DFT results

hydroxylated monoclinic HfO2(-111), with 2.3 terminal OH and 2.3 bridging OH per nm², band of the bend of OH bonded to two Hf (the 3rd highest in wavenumber of 5 such; one mode per cell) at the reacting site after the step O-H* + HfBr4 → O-HfBr3* + HBr, 1.3 nm² cell by DFT (PBEsol) (remark: such values missed their lab check in r2SCAN+rVV10; the product may have lower forms) -> ω_harm 738 cm⁻¹